Computed values

Task: estimate the WC result for the (001) NbSi surface (P2₁3, No. 198) (slab thickness = 5.0 Å).
Answer: electronic DOS in a window of about ±0.2 eV centered on the Fermi energy 0.751 states/eV per atom

Task: estimate the r2SCAN result for Co₂Ni₅Rh₄ (P1̄, No. 2) (remark: doubtful).
Answer: total magnetic moment per atom 1.05 μB per atom

Q: What does r2SCAN give for a neutral Ni-on-Fe antisite (next to 5 Ni and 7 Pt) in Fe3Pt4PdNi4 (Pm) (24-atom cell, from the pure elements)?
A: The formation enthalpy is 0.64 eV.

Task: estimate the r2SCAN result for the (112̄0) CNTa₂ surface (P6̄m2, No. 187) (slab thickness = 4.5 Å).
Answer: work function Φ 4.22 eV

Task: estimate the PBEsol result for BaCa₂Sn (Cmcm, No. 63).
Answer: K0 23 GPa

Q: What does r2SCAN+rVV10 give for a neutral Sb_{Ir} center (next to 6 La and 3 Sb) in IrLaSb (P31m, No. 157) (relative to the pure elements, supercell of 27 atoms) (remark: doubtful: it includes the strain energy of another functional's geometry)?
A: The formation enthalpy is 1.21 eV.

Q: What does PET-OMat-S (machine-learned potential) give for a neutral V_{Nb} center in aluminum orthoniobate (AlNbO₄) (F4̄3m, No. 216) (relative to the pure elements, supercell of 24 atoms)?
A: The formation enthalpy is 18.66 eV.

Q: What does PBEsol give for IKO₆Pt (P312, No. 149)?
A: The theoretical width of the largest electronic gap close to EF is 1.982 eV and the theoretical occupied-unoccupied gap is 1.982 eV.

Q: What does HSE06 give for a neutral V_{Zr} center (12-fold site) in Co₄Ge₂Si₂Zr₃ (Immm, No. 71) (33 atoms per supercell)?
A: The electronic DOS in a window of about ±0.4 eV centered on the Fermi energy is 0.429 states/eV per atom.

Task: estimate the PBEsol result for the (110) Ho₂PdZn surface (P4/mmm, No. 123) (slab thickness = 5.0 Å).
Answer: surface energy γ 0.97 J/m2

Task: estimate the PBEsol result for the (100) Au₂Pd₆Pt surface (C2/m, No. 12) (slab thickness = 4.2 Å).
Answer: electronic DOS in a window of about ±0.2 eV centered on the Fermi energy 2.192 states/eV per atom

Q: What does HSE06 give for the (100) GaHfTiZn surface (I4̄m2, No. 119) (slab thickness = 6.2 Å) (remark: doubtful: it includes the strain energy of another functional's geometry)?
A: The surface energy γ is 1.77 J/m2.